With DFT-r2SCAN, we obtain for a near-interface Ga vacancy, Al2O3 on As-terminated (001) In0.5Ga0.5As (2.4 Å into the In0.5Ga0.5As from interface 2, the lower As-terminated (001) face of In0.5Ga0.5As against Al2O3, at a site bonded to 4 As) (remark: one site in one model; one charge is only metastable; the defect moves or rebonds away from this site; not converged with the cell's size; the same calculation in HSE06 missed its lab check) a (+3/+2) charge transition level above the VBM of In0.5Ga0.5As of 0.39 eV, a (+3/+1) charge transition level above the VBM of In0.5Ga0.5As of -0.32 eV, a (+2/+1) charge transition level above the VBM of In0.5Ga0.5As of -1.02 eV, a (+1/-1) charge transition level above the VBM of In0.5Ga0.5As of 0.60 eV, a (0/-1) charge transition level above the VBM of In0.5Ga0.5As of 0.35 eV and a (-1/-2) charge transition level above the VBM of In0.5Ga0.5As of 1.14 eV.